tetragonal HfNbNi (P4/nmm) by HSE06 -> theoretical band-gap energy 0.00 eV
rhombohedral HgZn<sub>4</sub>STe<sub>4</sub> (R3m), [1-100] axis strained uniaxially by +0.5% by HSE06 -> average volume per atom 28.4 Å³/atom